Within r²SCAN, K3LiHg2F9 (P-3m1) is found to have an avg. Bader charge (K) of 0.91 e, an avg. Bader charge (Li) of 0.92 e, an avg. Bader charge (Hg) of 1.43 e and an avg. Bader charge (F) of -0.72 e.
Within r²SCAN, CuAl2-type Mo2B is found to have an avg. Bader charge (Mo) of 0.50 e and an avg. Bader charge (B) of -1.01 e.
Sr2Au2Bi (P4/mbm, tetragonal) was studied in r²SCAN+rVV10, where its avg. Bader charge (Sr) equals 1.40 e, its avg. Bader charge (Au) equals -1.06 e and its avg. Bader charge (Bi) equals -0.68 e.
Pd6AgAl (P4/mmm) was studied in r²SCAN, where its avg. Bader charge (Pd) equals -0.33 e, its avg. Bader charge (Ag) equals 0.15 e and its avg. Bader charge (Al) equals 1.84 e.
Within r²SCAN, CaYMg2Au4 (R-3m, rhombohedral) is found to have an avg. Bader charge (Ca) of 1.39 e, an avg. Bader charge (Y) of 1.78 e, an avg. Bader charge (Mg) of 1.55 e and an avg. Bader charge (Au) of -1.57 e.
K3(B12H12)Cl (R-3m, rhombohedral) was studied in r²SCAN, where its avg. Bader charge (K) equals 0.89 e, its avg. Bader charge (B) equals 0.50 e, its avg. Bader charge (H) equals -0.65 e and its avg. Bader charge (Cl) equals -0.86 e.
Within r²SCAN, ScZr2Fe (Imm2) is found to have an avg. Bader charge (Sc) of 1.15 e, an avg. Bader charge (Zr) of 0.42 e and an avg. Bader charge (Fe) of -2.00 e.
Within r²SCAN+rVV10, NaBiMgSe3 (P21/m, monoclinic) is found to have an avg. Bader charge (Na) of 0.85 e, an avg. Bader charge (Bi) of 1.19 e, an avg. Bader charge (Mg) of 1.68 e and an avg. Bader charge (Se) of -1.24 e.
CsPbPuCl6 (C2, monoclinic) was studied in r²SCAN+U, where its avg. Bader charge (Cs) equals 0.91 e, its avg. Bader charge (Pb) equals 1.35 e, its avg. Bader charge (Pu) equals 2.07 e and its avg. Bader charge (Cl) equals -0.72 e.
Within r²SCAN, Ti2CrCo (Fm-3m, cubic) is found to have an avg. Bader charge (Ti) of 1.11 e, an avg. Bader charge (Cr) of -0.71 e and an avg. Bader charge (Co) of -1.52 e.
PuBr4 (C2/m, monoclinic) was studied in r²SCAN+rVV10, where its avg. Bader charge (Pu) equals 2.06 e and its avg. Bader charge (Br) equals -0.52 e.
Tl5AsTe (P21/m, monoclinic) was studied in r²SCAN+rVV10, where its avg. Bader charge (Tl) equals 0.29 e, its avg. Bader charge (As) equals -0.75 e and its avg. Bader charge (Te) equals -0.70 e.
Within r²SCAN, Li20Si3P3S23Cl (Pm, monoclinic) is found to have an avg. Bader charge (Li) of 0.90 e, an avg. Bader charge (Si) of 2.70 e, an avg. Bader charge (P) of 1.55 e, an avg. Bader charge (S) of -1.30 e and an avg. Bader charge (Cl) of -0.86 e.
Within r²SCAN, ThCd2Sn (P4/mmm, tetragonal) is found to have an avg. Bader charge (Th) of 1.46 e, an avg. Bader charge (Cd) of -0.32 e and an avg. Bader charge (Sn) of -0.81 e.
Within r²SCAN, NiPt3Zn2 (P4/mmm, tetragonal) is found to have an avg. Bader charge (Ni) of 0.45 e, an avg. Bader charge (Pt) of -0.60 e and an avg. Bader charge (Zn) of 0.68 e.
Within r²SCAN+U, Ba3CuFe2O9 (C2/m) is found to have an avg. Bader charge (Ba) of 1.59 e, an avg. Bader charge (Cu) of 1.28 e, an avg. Bader charge (Fe) of 1.93 e and an avg. Bader charge (O) of -1.10 e.
C6H4AgN3O3 (P-1) was studied in r²SCAN+rVV10, where its avg. Bader charge (Ag) equals 0.69 e, its avg. Bader charge (C) equals 0.94 e, its avg. Bader charge (O) equals -1.23 e, its avg. Bader charge (N) equals -1.29 e and its avg. Bader charge (H) equals 0.31 e.
CdHfTeO6 (P-31c, trigonal) was studied in r²SCAN, where its avg. Bader charge (Cd) equals 1.44 e, its avg. Bader charge (Hf) equals 2.72 e, its avg. Bader charge (Te) equals 3.43 e and its avg. Bader charge (O) equals -1.27 e.
Within r²SCAN, VNi12Sn3 (P4/mmm, tetragonal) is found to have an avg. Bader charge (V) of 1.16 e, an avg. Bader charge (Ni) of -0.24 e and an avg. Bader charge (Sn) of 0.56 e.
Within r²SCAN+rVV10, Ta2Te3 (C2/m, monoclinic) is found to have an avg. Bader charge (Ta) of 0.98 e and an avg. Bader charge (Te) of -0.65 e.
Within r²SCAN, Hf3Mo2Zn (Cmmm) is found to have an avg. Bader charge (Hf) of 1.10 e, an avg. Bader charge (Mo) of -1.16 e and an avg. Bader charge (Zn) of -0.98 e.
Within r²SCAN, Ca2Co2Ir3B4 (Fmmm, orthorhombic) is found to have an avg. Bader charge (Ca) of 1.41 e, an avg. Bader charge (Co) of -0.09 e, an avg. Bader charge (Ir) of -0.60 e and an avg. Bader charge (B) of -0.21 e.
Within r²SCAN, Ba3In2MoO9 (Immm, orthorhombic) is found to have an avg. Bader charge (Ba) of 1.60 e, an avg. Bader charge (In) of 1.97 e, an avg. Bader charge (Mo) of 2.86 e and an avg. Bader charge (O) of -1.29 e.
CH6MnN10 (P21/c, monoclinic) was studied in r²SCAN+rVV10, where its avg. Bader charge (Mn) equals 1.56 e, its avg. Bader charge (C) equals 0.27 e, its avg. Bader charge (N) equals -0.35 e and its avg. Bader charge (H) equals 0.29 e.
HfPd3Al2 (P-3m1, trigonal) was studied in r²SCAN, where its avg. Bader charge (Hf) equals 1.77 e, its avg. Bader charge (Pd) equals -1.59 e and its avg. Bader charge (Al) equals 1.50 e.
CeVO3 (P21/c) was studied in r²SCAN+U, where its avg. Bader charge (Ce) equals 2.12 e, its avg. Bader charge (V) equals 1.93 e and its avg. Bader charge (O) equals -1.35 e.
Li3TcH6 (Pnnm, orthorhombic) was studied in r²SCAN, where its avg. Bader charge (Li) equals 0.88 e, its avg. Bader charge (Tc) equals 0.48 e and its avg. Bader charge (H) equals -0.52 e.
Y3Mg2AgAu2In (Amm2, orthorhombic) was studied in r²SCAN, where its avg. Bader charge (Y) equals 1.67 e, its avg. Bader charge (Mg) equals 1.37 e, its avg. Bader charge (Ag) equals -2.24 e, its avg. Bader charge (Au) equals -2.49 e and its avg. Bader charge (In) equals -0.54 e.
NaMgMoF6 (P-31c, trigonal) was studied in r²SCAN+U, where its avg. Bader charge (Na) equals 0.92 e, its avg. Bader charge (Mg) equals 1.79 e, its avg. Bader charge (Mo) equals 2.16 e and its avg. Bader charge (F) equals -0.81 e.
Within r²SCAN+rVV10, C14H13NO6 (P-1, triclinic) is found to have an avg. Bader charge (C) of 0.42 e, an avg. Bader charge (H) of 0.22 e, an avg. Bader charge (O) of -1.22 e and an avg. Bader charge (N) of -1.38 e.
Within r²SCAN, LaSnOS2 (P4/nmm) is found to have an avg. Bader charge (La) of 2.07 e, an avg. Bader charge (Sn) of 1.31 e, an avg. Bader charge (O) of -1.33 e and an avg. Bader charge (S) of -1.03 e.
Within r²SCAN, Mn2Pd8Ga (Immm, orthorhombic) is found to have an avg. Bader charge (Mn) of 0.93 e, an avg. Bader charge (Pd) of -0.32 e and an avg. Bader charge (Ga) of 0.67 e.